Simulation summary

compound & symmetry & functional & remark & volume [Å³ per atom] \\
\hline
CuAgBi & P63mc & PET-OMAD-S (machine-learned potential) & doubtful: it relaxed to a cell whose proportions differ from the given one's by over 8% & 20.3 \\
Li2LaScTe4 & P2/m & PET-MAD-S 1.6 (machine-learned potential) & - & 28.7 \\